Simulation summary

Task: estimate the PBEsol result for In2Au4SbBi [No. 69] (remark: doubtful).
Answer: near-Fermi-level density of states (DOS, window half-width ≈ 0.2 eV) 0.432 states/eV per atom

Q: What does HSEsol give for TiMo2Al2 [No. 127]?
A: The average volume per atom is 15.0 Å^3/atom.

Task: estimate the HSE06 result for Ni3Ga [No. 139] (-0.75% uniaxial deformation along [110]).
Answer: computed E_gap 0.00 eV
When unstrained Ni3Ga (Cu3Au type, Pm-3m) is measured, the band gap is 0 eV (a metal, no gap).

Task: estimate the LAK result for Zr3TiSe8 [P-43m].
Answer: average volume per atom 24.5 Å^3/atom

Q: What does PBEsol give for MgSnSe2 [No. 187]?
A: The elastic constant C33 is 112.5 GPa, the elastic constant C44 is 17.47 GPa and the Poisson's ratio ν_H in the Hill approximation is 0.398.

Q: What does PBEsol give for Lu2Fe17 [R-3m]?
A: The net magnetization is 1.60 μB per atom.
In the lab, Lu2Fe17 (P63/mmc) shows a saturation moment per atom of 1.83 μB.

Q: What does r2SCAN give for copper(I) dicyanamide (CuC2N3) [No. 63] (+2% uniaxial deformation along [001])?
A: The computed E_gap is 2.66 eV.

Task: estimate the r2SCAN+rVV10 result for YPd2Zn3 [No. 191].
Answer: near-Fermi-level density of states (DOS, window half-width ≈ 0.2 eV) 0.514 states/eV per atom

Q: What does PBEsol+DMFT give for Co3PdNi2 [No. 10]?
A: The computed E_gap is 0.00 eV.

Task: estimate the PBEsol result for Ti2V4Pd3 [No. 42] (+3% [010]/[001] shear strain).
Answer: near-Fermi-level density of states (DOS, window half-width ≈ 0.2 eV) 1.325 states/eV per atom, E_strain 3.437 meV/atom and shear stress τ 2.535 GPa

Q: What does AM05 give for PuFe3B2 [No. 191]?
A: The near-Fermi-level density of states (DOS, window half-width ≈ 0.2 eV) is 1.995 states/eV per atom and the highest spin moment of any atom is 0.000 μB.

Task: estimate the r2SCAN result for TiMo5 [No. 65].
Answer: near-Fermi-level density of states (DOS, window half-width ≈ 0.2 eV) 0.444 states/eV per atom, shear modulus (VRH average) 108.6 GPa, E_VRH 283.7 GPa, Poisson's ratio ν_H in the Hill approximation 0.307, v_L (polycrystal) 6.448 km/s and aggregate shear-wave velocity V_S 3.405 km/s